DFT results

[r2SCANh] γ-MgH2 [Pbcn]: net magnetic moment μ = 0.0 μ_B/atom
[r2SCAN+U] Ca3Mn2O7 [I4/mmm]: net magnetic moment μ = 0.0 μ_B/atom